Crystal, Space group, System, Functional, Remark, Result
Al5Ni4Pt, "P4/mmm, tetragonal", -, PBEsol, -, E_f -0.72 eV/atom
CuTa2, "P2_1/m, monoclinic", -, MACE-MPA-0 (machine-learned potential), -, cell volume per atom 16.2 Å^3/atom
FNTh, "R-3m, rhombohedral", (0001) in-plane biaxial strain of +2.25%, r2SCAN, -, "E_strained − E_unstrained 13.01 meV/atom; average in-plane normal stress (+ tensile, − compressive) 5.664 GPa"
Cd3MgS3Te, "R3m, rhombohedral", -, r2SCAN, -, electron effective mass m* 0.18 m_e
Be2Cd2S3Te, "R3m, rhombohedral", -, PET-OMat-S (machine-learned potential), -, Voigt–Reuss–Hill shear modulus 22.12 GPa; VRH-averaged elastic modulus E 58.88 GPa; elastic tensor component C11 81.60 GPa; elastic tensor component C12 43.56 GPa; elastic tensor component C13 37.97 GPa; elastic tensor component C33 126.4 GPa
BiLi2O4Tl, "I-42m, tetragonal", -, r2SCAN, doubtful: two programs disagree under PBEsol, length of lattice vector c 7.371 Å
Tl2PdCl3Br, Amm2, "+1.6% uniaxial strain along [001], other dimensions held", r2SCAN, without LO-TO splitting, ω_max(Γ) 312 1/cm
Ba2Ni2In, R-3m, at 1 GPa, HSE06, -, cell volume per atom 32.3 Å^3/atom
Ni3Ta, "P6_3/mmc, hexagonal", -, SevenNet-0 (machine-learned potential), -, E_f -0.39 eV/atom
Cd2HgZnSe4, Amm2, -, PBEsol0, -, calculated minimum direct energy gap 1.633 eV
C2GePb2Sn, "I-4m2, tetragonal", -, r2SCAN, -, DOS within ~0.2 eV of EF 0.417 states/eV per atom
InSn3, "I4/mmm, tetragonal", -, MS1, -, Fermi-surface average of vF 12.92 10⁵ m/s
Al2AsP, "R3m, rhombohedral", -, PBEsol on HSE06 bands + SOC, -, isotropic average of the electron mobility at T = 300 K 482.1 cm²/Vs; 300 K electron mobility parallel to the basal plane 484.6 cm²/Vs; c-axis electron mobility at 300 K 477.0 cm²/Vs; orientation-averaged mobility of holes at 300 K 237.0 cm²/Vs; in-plane (ab) hole mobility at 300 K 321.9 cm²/Vs; hole mobility μh along [001] at 300 K 67.19 cm²/Vs
AlCdZr2, "P4/mmm, tetragonal", -, HSE12s, -, DOS within ~0.2 eV of EF 0.490 states/eV per atom; Fermi-surface average of vF 6.365 10⁵ m/s
In2Ga3As4P, I-4m2, -, r2SCAN, -, cell volume per atom 24.4 Å^3/atom
BiInSn, "Cm, monoclinic", -, r2SCAN, -, DOS within ~0.4 eV of EF 0.524 states/eV per atom
SSeW, "P-3m1, trigonal", "-2.4% (0001) biaxial strain, out-of-plane dimension fixed", LDA, -, "E_strained − E_unstrained 20.02 meV/atom; average in-plane normal stress (+ tensile, − compressive) -7.504 GPa"
BPd2, "Pnnm, orthorhombic", -, PET-OMat-S (machine-learned potential), without LO-TO splitting, ω_max(Γ) 564 1/cm
Ba3Ca, "I4/mmm, tetragonal", keeping the Ba3Sr lattice, PBEsol, -, average nearest-neighbor distance ⟨dNN⟩ 4.324 Å; mean distance between the calcium site and the 12 closest atoms 4.324 Å
CdZn4O5, C2/m, on the lattice of MgZn4O5, HSE06, -, calculated minimum direct energy gap 2.930 eV
C49 Si2Zr, -, external pressure of 9 GPa, PET-OMat-S (machine-learned potential), -, lowest optical phonon frequency at Γ (imaginary shown as negative) 167.8 1/cm
Al2BaO7Sb2, "R32, rhombohedral", +1.2% uniaxial deformation along [11-20], TPSSh, -, calculated minimum direct energy gap 4.397 eV
S2Sc2Se, "Immm, orthorhombic", -1% uniaxial deformation along [001], PBEsol, -, cell volume per atom 21.8 Å^3/atom
BiAsSe3, R3m, at 1 GPa, BLYP+D3(BJ), -, cell volume per atom 25.1 Å^3/atom